DFT results

Hf2CN(100) surface (P4/nmm, No. 129), film thickness 9.7 Å | HSE03+SOC | work function φ: 3.15 eV
Hf5Te4(110) surface (I4/m, No. 87), film thickness 7.5 Å | N12 | work function φ: 3.19 eV
SrNiAl2(11-20) surface (R-3m, No. 166), film thickness 6.3 Å | DFT (r2SCAN) | work function φ: 3.56 eV
Mg3Ir2PdIn3(10-10) surface (P-62m, No. 189), film thickness 13.3 Å | hybrid DFT (HSE06) | work function φ: 4.11 eV
LuBiO2 (R-3m), (11-20) surface, 3.4 Å film | vdW-DF-cx | work function φ: 3.76 eV
Cr2AlB2 MAB phase(100) surface, film thickness 5.8 Å | r²SCAN+rVV10 | work function φ: 4.44 eV
BaCa2Au2(110) surface (Cmc21, No. 36), film thickness 8.3 Å | r²SCAN+SOC | work function φ: 2.54 eV
Ba2PtGa(11-20) surface (R3m, No. 160), film thickness 6.7 Å | r²SCAN+D3(BJ)-ATM | work function φ: 2.44 eV
Ca2VIr3(10-10) surface (P63/mmc, No. 194), film thickness 14.2 Å | r²SCAN+SOC | work function φ: 3.13 eV
inverse trirutile WV2O6(001) surface, film thickness 12.9 Å | BEEF-vdW | work function φ: 4.09 eV
CoPtNi2(110) surface (P4mm, No. 99), film thickness 5.5 Å | DFT (PBEsol) | work function φ: 5.20 eV
Nb4CoAs(101) surface (P4/mcc, No. 124), film thickness 7.8 Å | r²SCAN+rVV10 | work function φ: 4.16 eV
SrLa2Ag(110) surface (P4mm, No. 99), film thickness 10.6 Å | DFT (r2SCAN) | work function φ: 2.69 eV
Zr2ZnIn(110) surface (Pmmm, No. 47), film thickness 5.0 Å | DFT (r2SCAN) | work function φ: 4.46 eV
B1 yttrium antimonide(001) surface, film thickness 9.2 Å | r²SCAN+rVV10 | work function φ: 3.89 eV
TaCu2Al(110) surface (P4mm, No. 99), film thickness 6.0 Å | WC | work function φ: 4.14 eV